DFT results

When a (010)-oriented monoclinic ScIn2GaN4 surface (C2/m) (film thickness 8.0 Å) is calculated with r²SCAN, the work function is 4.4 eV.

When Pt is calculated with AM05, the density of states within about 0.4 eV of the Fermi level is 1.546 states/eV per atom.

We ran PBEsol+D3(BJ) on a (100)-oriented tetragonal MgGa2Al2 surface (I4/mmm) (film thickness 6.2 Å) (remark: doubtful) and found that its work function is 4.4 eV.

We ran r²SCAN+D3(BJ) on Hf2VS4Te2 (C2/m) and found that its formation energy is -1.3 eV per atom.

We ran HISS on rhombohedral Ga5PAs3Sb (R3m) and found that its mean electron effective mass is 0.10 electron masses.

We ran r²SCAN+SOC on tetragonal Ti2CrPt2CuAl2 (P-4m2) and found that its density of states within about 0.4 eV of the Fermi level is 0.440 states/eV per atom.

We ran rev-vdW-DF2 on a (001)-oriented tetragonal HfTi4N4 surface (I4/m) (film thickness 8.4 Å) and found that its work function is 3.1 eV.

When a neutral vacant iron site (Va_Fe) (site 2 of 2) in monoclinic HfFe6Zn6 (C2/m) (calculated in a cell of 26 atoms) is calculated with r²SCAN, the mean outward shift of the defect site's first shell of neighbours is -0.034 Å and the largest shift of a host atom is 0.183 Å.

We ran WC on a (100)-oriented orthorhombic InGa2P2Sb surface (Imm2) (film thickness 8.1 Å) and found that its ionization potential is 4.8 eV.

When TiSi4C5 (Cm) is calculated with PBEsol, the formation energy is -0.2 eV per atom.

We ran LDA on a neutral vacant platinum site (Va_Pt) in monoclinic Zr2PtNiGe4 (Pm) (calculated in a cell of 32 atoms) (remark: doubtful: the cell, or its vacuum, may be too small for this result) and found that its density of states within about 0.4 eV of the Fermi level is 0.575 states/eV per atom.

We ran r²SCAN+rVV10 on calcium at the potassium position (Ca_K) in beta-KP2SbSe6 (1 out of 4) (remark: doubtful: it includes the strain energy of another functional's geometry) and found that its substitution energy is -0.5 eV.